LC-ωPBE + transition-state theory with a kT/h prefactor predicts that a Ge dangling bond bonded to two Si atoms and one Ge atom near the interface between SiO2 and fully relaxed Si0.75Ge0.25(001) (0.9 Å into the Si0.75Ge0.25 from interface 1, total charge 0, reaction: Ge• + HF → Ge-F + H) (remark: one path at one site in one model; the released atom ends up bonded, not free; not checked against measurements) has a log10(k_f/s⁻¹) with zero-point energy correction at 125 °C of -5.2 and a log10(k_f/s⁻¹) with zero-point energy correction at 400 °C of 2.5.
r2SCAN+rVV10 + transition-state theory with a kT/h prefactor predicts that a near-interface oxygen vacancy in the a-Al2O3/SnO(001) stack (1.7 Å into the amorphous Al2O3 from interface 1, total charge 0, reaction: the O vacancy + H2 → 2 H on its cations) (remark: one path at one site in one model; not checked against measurements) has a log10(k_f/s⁻¹) with zero-point energy correction at 125 °C of 3.8, a log10(k_f/s⁻¹) with zero-point energy correction at 400 °C of 7.7, a log10 of the ZPE-corrected reverse rate constant in s⁻¹ at 125 °C of -5.6 and a log10 of the ZPE-corrected reverse rate constant in s⁻¹ at 400 °C of 2.2.
r2SCAN + transition-state theory with a kT/h prefactor predicts that a Si dangling bond (backed by three Si) near the interface of HfO2 on Si(001) (0.6 Å into the Si from interface 1, the upper (001) face of Si against HfO2, total charge 0, reaction: Si-H + HF → Si-F + H2) (remark: one path at one site in one model; not checked against measurements) has a log10(k_f/s⁻¹) with zero-point energy correction at 125 °C of -1.5, a log10(k_f/s⁻¹) with zero-point energy correction at 400 °C of 4.6, a log10 of the ZPE-corrected reverse rate constant in s⁻¹ at 125 °C of -7.8 and a log10 of the ZPE-corrected reverse rate constant in s⁻¹ at 400 °C of 0.9.
HISS + transition-state theory with a kT/h prefactor gives an As• defect bonded to one each of Al, Ga and In near the Al2O3/In0.5Ga0.5As(001) (As-terminated) interface (1.1 Å into the In0.5Ga0.5As from interface 1, the upper As-terminated (001) face of In0.5Ga0.5As against Al2O3, total charge 0, reaction: As-H + H′2 → As-H′ + HH′) (remark: one path at one site in one model; an end point may not be fully relaxed; more than one step, with one saddle converged; not checked against measurements) a log10(k_f/s⁻¹) with zero-point energy correction at 125 °C of 1.2, a log10(k_f/s⁻¹) with zero-point energy correction at 400 °C of 6.2, a log10 of the ZPE-corrected reverse rate constant in s⁻¹ at 125 °C of 1.2 and a log10 of the ZPE-corrected reverse rate constant in s⁻¹ at 400 °C of 6.2.
r2SCAN + transition-state theory with a kT/h prefactor predicts that a non-defective O atom near the Si4O5N2/Si(001) interface (0.5 Å into the amorphous Si4O5N2 from interface 2, total charge +1, reaction: H in a bond of the channel → H on the interface's O) (remark: one path at one site in one model; not checked against measurements) has a log10(k_f/s⁻¹) with zero-point energy correction at 125 °C of -5.1, a log10(k_f/s⁻¹) with zero-point energy correction at 400 °C of 2.5, a log10 of the ZPE-corrected reverse rate constant in s⁻¹ at 125 °C of 3.3 and a log10 of the ZPE-corrected reverse rate constant in s⁻¹ at 400 °C of 7.4.
r2SCAN+rVV10 + transition-state theory with a kT/h prefactor gives a Si dangling bond (backed by two O and one Si) near the interface of SiO2 on Si(110) (1.4 Å into the amorphous SiO2 from interface 1, total charge 0, reaction: Si-F + H2O → Si-OH + HF) (remark: one path at one site in one model; a route with other bond changes is lower; not checked against measurements) a log10(k_f/s⁻¹) with zero-point energy correction at 125 °C of -8.2 and a log10(k_f/s⁻¹) with zero-point energy correction at 400 °C of 0.6.
r2SCAN + transition-state theory with a kT/h prefactor predicts that an Al DB with three N back bonds near the Si3N4/Al0.25Ga0.75N interfaces on the polar faces (0.7 Å into the Al0.25Ga0.75N from interface 1, the metal face, (0001), of Al0.25Ga0.75N against Si3N4, total charge 0, reaction: Al-H → bare Al + H on a nearby anion) (remark: one path at one site in one model; not checked against measurements) has a log10(k_f/s⁻¹) with zero-point energy correction at 125 °C of -14.9 and a log10(k_f/s⁻¹) with zero-point energy correction at 400 °C of -3.3.
r2SCAN + transition-state theory with a kT/h prefactor predicts that an O vacancy near the interface of orthorhombic HfO2(100) on amorphous SiO2 (1.8 Å into the orthorhombic HfO2 from interface 1, total charge +1, reaction: H in the O vacancy → the vacancy + H on a nearby anion) (remark: one path at one site in one model; not checked against measurements) has a log10(k_f/s⁻¹) with zero-point energy correction at 125 °C of -27.2 and a log10(k_f/s⁻¹) with zero-point energy correction at 400 °C of -10.6.
RPBE + transition-state theory with a kT/h prefactor predicts that a Ga DB backed by three N atoms near the interface of SiO2 with the polar faces of GaN (0.7 Å into the GaN from interface 1, the Ga face, (0001), of GaN against SiO2, total charge 0, reaction: among the atoms of Ga-H + NH3, a step that breaks Ga-H and N-H and forms Ga-N and H-H) (remark: one path at one site in one model; a more direct path may be much lower; not checked against measurements) has a log10(k_f/s⁻¹) with zero-point energy correction at 125 °C of -5.4, a log10(k_f/s⁻¹) with zero-point energy correction at 400 °C of 2.3, a log10 of the ZPE-corrected reverse rate constant in s⁻¹ at 125 °C of 7.9 and a log10 of the ZPE-corrected reverse rate constant in s⁻¹ at 400 °C of 10.2.
RPBE + transition-state theory with a kT/h prefactor gives a Ge dangling bond bonded to two Si atoms and one Ge atom near the interface between SiO2 and fully relaxed Si0.5Ge0.5(001) (0.5 Å into the Si0.5Ge0.5 from interface 2, total charge 0, reaction: Ge• + HF → Ge-F + H) (remark: one path at one site in one model; the released atom ends up bonded, not free; not checked against measurements) a log10(k_f/s⁻¹) with zero-point energy correction at 125 °C of 3.2, a log10(k_f/s⁻¹) with zero-point energy correction at 400 °C of 7.4, a log10 of the ZPE-corrected reverse rate constant in s⁻¹ at 125 °C of 0.7 and a log10 of the ZPE-corrected reverse rate constant in s⁻¹ at 400 °C of 5.9.
HISS + transition-state theory with a kT/h prefactor gives a Ge dangling bond backed by two Ge atoms and one Si atom near the interface of SiO2 on Si0.25Ge0.75(001) at its own lattice constant (0.5 Å into the Si0.25Ge0.75 from interface 2, total charge 0, reaction: Ge-H + H′2 → Ge-H′ + HH′) (remark: one path at one site in one model; the same calculation in HSE06 missed its lab check) a log10(k_f/s⁻¹) with zero-point energy correction at 125 °C of -26.9, a log10(k_f/s⁻¹) with zero-point energy correction at 400 °C of -10.4, a log10 of the ZPE-corrected reverse rate constant in s⁻¹ at 125 °C of -17.6 and a log10 of the ZPE-corrected reverse rate constant in s⁻¹ at 400 °C of -4.9.
r2SCAN + transition-state theory with a kT/h prefactor gives a Si DB backed by three C atoms near the 4H-SiC(11-20)/SiO2 interface (0.8 Å into the 4H-SiC from interface 1, total charge 0, reaction: Si-H + H′2 → Si-H′ + HH′) (remark: one path at one site in one model; an end point may not be fully relaxed; the same calculation in HSE06 missed its lab check) a log10(k_f/s⁻¹) with zero-point energy correction at 125 °C of -21.1 and a log10(k_f/s⁻¹) with zero-point energy correction at 400 °C of -7.0.